Compound  Case  Functional  Remark  r_min(E = 1 eV) [Å]  r_min(E = 3 eV) [Å]  r_min(E = 10 eV) [Å]  r_min(E = 30 eV) [Å]  r_min(E = 100 eV) [Å]
isolated system of one neutral beryllium atom and one neutral platinum atom  lowest electronic state found, head-on collision, vs. center-of-mass energy  scalar-relativistic LDA  not checked against measurements; lacks spin-orbit coupling, which matters here  1.361  1.310  1.190  1.019  0.793